Calculated properties

At the r2SCAN level, Ca₄HoO(BO₃)₃ (Cm, no. 8) (300 K) shows a lattice thermal conductivity without isotope scattering of 1.9 W m⁻¹ K⁻¹ and an anharmonic phonon linewidth as a percentage of phonon frequency (weighted by heat capacity) of 4.2.